{"formula": "gas-phase reaction Zn(CH2Ph)Cl → ZnCl + CH2Ph", "xc": "a collision-limit estimate on PBE0-D3(BJ)", "remark": "not checked against measurements", "upper limit of log10 k∞ (k∞ in s⁻¹) at 200 °C": -8.5, "upper limit of log10 k∞ (k∞ in s⁻¹) at 300 °C": -3.8, "upper limit of log10 k∞ (k∞ in s⁻¹) at 400 °C": -0.5}
{"formula": "gaseous Fe(OAc)2", "case": "name: bis(acetato)iron", "xc": "B2GP-PLYP-D3(BJ)//ωB97X-D3(BJ)", "remark": "not checked against measurements; spin-contaminated", "adiabatic electron affinity (anion optimises to a rearranged structure) [eV]": 0.70, "VDE of the rearranged anion [eV]": 1.88}
{"formula": "B4 Nb3", "sg": "Immm", "case": "r2SCAN-optimized geometry with lattice parameters a < b < c", "xc": "PBEsol + Boltzmann transport with a constant relaxation time", "remark": "the same calculation in r2SCAN missed its lab check on Hall coefficients for a constant mean free path", "ordinary Hall effect (OHE) coefficient in a weak a-axis magnetic field at 295 K (negative for electrons) [×10⁻¹⁰ m³/C]": -3.23, "ordinary Hall coefficient for B ∥ b and ωcτ ≪ 1 at 295 K (RH < 0 for electrons) [×10⁻¹⁰ m³/C]": -0.337, "ordinary Hall coefficient R0 in the low-field limit (T = 295 K, H ∥ c, negative for electrons) [×10⁻¹⁰ m³/C]": -1.23, "ordinary Hall coefficient R0 in the weak-field limit at 295 K, averaged over directions (negative for electron-like carriers) [×10⁻¹⁰ m³/C]": -1.60}
{"formula": "amorphous InGaZnO4 of low density (5.53 g/cm³)", "case": "In atom (neighbours O at 2.06, 2.10, 2.13, 2.14 and 2.40 Å; nearest metal Ga at 3.22 Å), defect-free, quenched sample 6", "xc": "HSE06 ΔSCF on r2SCAN geometries", "remark": "not checked against measurements; a learned potential made the glass", "core-electron binding energy shift ΔCEBE of In 3d from the In mean in the defect-free film [eV]": 0.07}